Formula  Symmetry  System  Theory  Cell volume per atom [A^3/atom]
La6Bi3PSe2  C2/m  -  PET-MAD-S 1.6 (machine-learned potential)  32.3
Ti3Pt3Ge2Si  Imm2  -  r2SCAN meta-GGA  17.3
ZrRhAs  P4/nmm, tetragonal  -  PET-OMat-S (machine-learned potential)  20.3
Y4LuP5  I4/m, tetragonal  -  OFR2  22.0
MgHgZn2TeSe3  Cm, monoclinic  -  PET-OMat-S (machine-learned potential)  27.6
Zr3Rh2PdAlIn2  Amm2, orthorhombic  -  PET-OMAD-S (machine-learned potential)  18.1
NaLi2AgI4  Aem2, orthorhombic  -  r2SCAN+D3(BJ)-ATM  35.2
TiCu2  Cmcm, orthorhombic  +1.5% uniaxial strain along [001]  HSE06 hybrid DFT  13.4